First-principles data

compound; space group; case; theory; result
NbMoS2Se2; Imm2; neutral Nb-site vacancy (next to 4 S and 2 Se), 24-atom cell, from the pure elements; r2SCAN+rVV10; formation enthalpy 5.45 eV
Sc2PdCu2; P4/mbm; Nb substituting for Sc, 1 in 12; SG4; N(E) within ~0.4 eV of E_F 0.794 states/eV per atom